Crystal & Space group & Method & Remark & Result \\
\hline
Mg₂Ti₃O₈ & P6₃mc & r2SCAN+rVV10 & - & D_calc 3.79 g/cc; E_compound − E_competing phases 52 meV per atom; cohesive energy (E_coh) 6.43 eV per atom \\
GeSiTe3 & P-31m & Boltzmann equation in r2SCAN+D4 & without scattering by electrons; metallic, and in good metals electrons carry most of the heat; the lattice part leaves out scattering by electrons, so may be too high & Tr(κL)/3 at 300 K from DFT (r2SCAN) and the Boltzmann transport equation 2.26 W m⁻¹ K⁻¹; vdW-corrected r2SCAN phonon thermal conductivity κph in the direction of poorest heat conduction at 300 K 0.89 W m⁻¹ K⁻¹; ratio of maximum to minimum directional lattice thermal conductivity at 300 K from the Boltzmann transport equation with the r2SCAN functional 3.31 \\